DFT results

HSE06 run on ZnCoMn2, (110) surface slab, ~8 Å thick, outermost Zn replaced by Mg finished: magnetic moment per atom = 2.33 μB per atom
r2SCAN run on Sn3PtSr3 (P-1), Ge-on-Sn substitution (GeSn) (next to 1 Pt and 1 Sn), substitution level 1/12 finished: near-Fermi-level density of states (DOS, window half-width ≈ 0.4 eV) = 0.403 states/eV per atom
r2SCAN+D3(BJ)-ATM run on MgY2Sc (P4mm), (110) surface, 12.4 Å film finished: near-Fermi-level density of states (DOS, window half-width ≈ 0.2 eV) = 1.554 states/eV per atom
r2SCAN run on Ge2Sn3C3 (Pm) finished: a = 5.326 Å, lattice parameter b = 3.671 Å, unit-cell edge length c = 7.319 Å, ρ_calc = 6.236 g/cc, mean NN distance = 1.972 Å, average bond length from Sn to its 2 closest atoms = 2.237 Å
HSE03 run on TiSn4S5Se5 (Cm), sheet, 2 layers (remark: doubtful) finished: ionization potential = 6.34 eV
r2SCAN run on TaCrC2 (P4/mmm) (remark: doubtful: it includes the strain energy of another functional's geometry) finished: formation energy from the elements = -0.34 eV per atom
r2SCAN run on Ga4InP2Sb3 (R3m), (11-20) slab, film thickness 8.4 Å finished: conduction band minimum below the vacuum level = 3.94 eV
SG4 run on Ga4As2PBi (P-42m) finished: transverse acoustic velocity vT in polycrystalline form = 2.398 km s⁻¹, θD^el = 276.1 K
optPBE-vdW run on Zn2SnCdTe4 (C2/m), (100) slab, film thickness 20.5 Å finished: near-Fermi-level density of states (DOS, window half-width ≈ 0.2 eV) = 0.153 states/eV per atom
r2SCAN+rVV10 run on Ga6PSb5 (P3m1), neutral Sb monovacancy (VSb) (site 2 of 5), 36-atom host supercell, chemical potentials taken from the elemental phases finished: formation energy = 2.97 eV
PBEsol run on Mo4W2Ta3 (P-3m1) finished: near-Fermi-level density of states (DOS, window half-width ≈ 0.4 eV) = 0.482 states/eV per atom
r2SCAN run on Al4Pt4NiCoTi2 (Cm) finished: energy relative to the composition-weighted average of TiCoPt2Al2 and TiNiPt2Al2 in their Amm2 forms = -0.015 meV per atom